{"compound": "PdPtGaAl", "space_group": "P4mm", "method": "SevenNet-l3i5 (machine-learned potential)", "remark": "doubtful: it relaxed to a cell whose proportions differ from the given one's by over 8%", "isotropic shear modulus μ (Hill approximation) [GPa]": 12.92, "Hill-averaged Young's modulus [GPa]": 37.60, "elastic tensor component C11 [GPa]": 150.0, "elastic tensor component C12 [GPa]": 141.4, "elastic tensor component C13 [GPa]": 127.7, "elastic tensor component C33 [GPa]": 158.0}
{"compound": "Ba3Zr2SnO9", "space_group": "P4/mmm, No. 123", "method": "MACE-MPA-0 (machine-learned potential)", "isotropic shear modulus μ (Hill approximation) [GPa]": 83.22, "Hill-averaged Young's modulus [GPa]": 208.8, "ν (Hill average)": 0.255, "isotropic aggregate VP [km s⁻¹]": 6.362, "transverse acoustic velocity vT in polycrystalline form [km s⁻¹]": 3.650, "Debye temperature derived from elastic moduli [K]": 487.4}